First-principles data

We ran transition-state theory on HSE06-D3(BJ)//r2SCAN+rVV10 on the reaction O-[C5H13O2Si]* + HfI4 → O-HfI3* + [C5H13O2Si]I at a full inhibitor layer of trimethoxy(propyl)silane (bound by Si(nPr)(OMe)3 + H* → SiC5H13O2* + CH4O; 2.8 per nm²), less one molecule per cell, on amorphous SiO2 with 4.1 OH per nm² (1.45 nm² cell, gas at 10 Pa) (remark: not checked against measurements; one patch of a glass that a learned potential made; the slab has a lower form; with estimated vibrations) and found that its log10 of net reaction events per site per second at 150 °C, disregarding competing reactions is -13.3, its log10 of net reaction events per site per second at 250 °C, disregarding competing reactions is -8.3 and its log10 of net reaction events per site per second at 350 °C, disregarding competing reactions is -6.1.

We ran transition-state theory on r2SCAN+rVV10 on the reaction Mo(C6H6)2 → C12H11Mo* + H* (by C-H scission) at a full inhibitor layer of (dimethylamino)trimethylsilane (bound by SiMe3(NMe2) → SiC5H14N* + ½ H2; 2.0 per nm²), less one molecule per cell, on clean W(110) (10 Pa gas pressure, 1.48 nm² cell) (remark: not checked against measurements; a structure isn't fully relaxed; assumes that the H is carried off; with estimated vibrations) and found that its log10 of net reaction events per site per second at 150 °C, disregarding competing reactions is 4.2, its log10 of net reaction events per site per second at 250 °C, disregarding competing reactions is 4.2 and its log10 of net reaction events per site per second at 350 °C, disregarding competing reactions is 4.1.

We ran transition-state theory on optB88-vdW//r2SCAN+rVV10 on the reaction BuSH → SBu* + H* (by S-H scission; BuSH = butanethiol) on clean Ru(0001) (10 Pa gas pressure, 1.01 nm² cell) (remark: r2SCAN+rVV10 missed its lab check on sticking probabilities) and found that its log10 of net reaction events per site per second at 150 °C, disregarding competing reactions is 4.4, its log10 of net reaction events per site per second at 250 °C, disregarding competing reactions is 4.4, its log10 of net reaction events per site per second at 350 °C, disregarding competing reactions is 4.3 and its log10 of net reaction events per site per second at 450 °C, disregarding competing reactions is 4.3.

We ran transition-state theory on ωB97M-V//r2SCAN+rVV10 on the reaction Ru(dmbd)(CO)3 → Ru(dmbd)(CO)2* + CO (Ru(dmbd)(CO)3 = tricarbonyl(2,3-dimethylbutadiene)ruthenium) on amorphous Si$_{3}$N$_{4}$, surface groups: 4.3 NH$_{2}$/nm² + 4.3 NH/nm² (10 Pa gas pressure, 1.16 nm² cell) (remark: r2SCAN+rVV10 missed its lab check on sticking probabilities; its edge-sharing tetrahedra may be unusually reactive; one patch of a glass that a learned potential made; the slab has a lower form) and found that its log10 of net reaction events per site per second at 150 °C, disregarding competing reactions is -15.7, its log10 of net reaction events per site per second at 250 °C, disregarding competing reactions is -12.8, its log10 of net reaction events per site per second at 350 °C, disregarding competing reactions is -10.8 and its log10 of net reaction events per site per second at 450 °C, disregarding competing reactions is -9.3.

When the reaction O-H* + MoO2Cl2 → O-MoO2Cl* + HCl at a full inhibitor layer of butanoic acid (bound by nPrCOOH + OH* → C4H7O2* + H2O; 4.5 per nm²) on amorphous Al$_{2}$O$_{3}$ surface bearing 7.2 OH groups per nm² (10 Pa gas pressure, 1.11 nm² cell) is calculated with transition-state theory on rev-vdW-DF2//r2SCAN+rVV10 (remark: not checked against measurements; from a constrained structure, not a true saddle; one patch of a glass that a learned potential made; the constraint may raise the top; the slab has a lower form; the true top may be higher; with estimated vibrations), the log10 of net reaction events per site per second at 250 °C, disregarding competing reactions is -21.7, the log10 of net reaction events per site per second at 400 °C, disregarding competing reactions is -16.9 and the log10 of net reaction events per site per second at 550 °C, disregarding competing reactions is -13.8.

We ran transition-state theory on rev-vdW-DF2//r2SCAN+rVV10 on the reaction MoO2Cl2 → MoO2Cl* + Cl* at a full inhibitor layer of (dimethylamino)trimethylsilane (bound by SiMe3(NMe2) + H* → SiC3H9* + C2H7N; 2.5 per nm²) on amorphous HfO$_{2}$ surface bearing 6.7 OH groups per nm² (10 Pa gas pressure, 1.19 nm² cell) (remark: not checked against measurements; in the adsorbed product the ligand only bridges to the surface; one patch of a glass that a learned potential made; the product can fall back, so it assumes a further step that takes 1 s; with estimated vibrations) and found that its log10 of net reaction events per site per second at 250 °C, disregarding competing reactions is -13.3, its log10 of net reaction events per site per second at 400 °C, disregarding competing reactions is -13.4 and its log10 of net reaction events per site per second at 550 °C, disregarding competing reactions is -13.4.